At the HSE level, AlCLaTi2 (P4/mmm, no. 123) shows a calculated E_g of 0.00 eV.
At the N12 level, Rh3PtAl4 (Pmmm) shows a cell volume per atom of 13.4 Å^3/atom.
At the r²SCAN level, In4Sn (C2/m, no. 12) (ε_biax = +1.5% in the (001) plane, all other strains zero) shows an average distance from each atom to its closest neighbor of 3.273 Å and a shortest In nearest-neighbour distance of 3.262 Å.
At the PBEsol+D3(BJ)-ATM level, CsAgMgTe2 (I-4m2) (-1.5% uniaxial strain along [100]) shows an elastic strain energy of 1.049 meV atom⁻¹ and a uniaxial stress σ (positive in tension) of -0.744 GPa.
At the GGA-PBEsol level, LaMn2Sb2 (P-3m1, no. 164) shows a G_VRH of 26.61 GPa, an E_VRH of 69.98 GPa, a maximum site-projected spin moment of 3.506 Bohr magnetons, a Poisson's ratio (Voigt–Reuss–Hill average) of 0.315, a longitudinal sound speed in the polycrystalline material of 3.858 km/s and a S-wave velocity of the polycrystalline material of 2.004 km/s.
At the PBEsol+SOC level, Al4Co (R-3m, no. 166) shows a DOS within ~0.2 eV of E_F of 0.490 states/eV per atom, a maximum site-projected spin moment of 0.604 Bohr magnetons and a max. abs. orbital moment on a single atom of 0.023 Bohr magnetons.
At the PBEsol+DMFT level, TaVPt2Al2 (P-4m2) shows a largest persistent d-electron local moment in the paramagnet of 0.089 Bohr magnetons and a largest equal-time local magnetic moment of any d shell of 1.935 Bohr magnetons.
At the GGA-PBEsol level, AgIr2Cu (P4/mmm) (on the lattice of RuIr2Cu) shows an in-plane ρλ product of 4.337 10⁻¹⁶ Ω m² and a ρλ figure of merit for c-axis transport of 6.070 10⁻¹⁶ Ω m².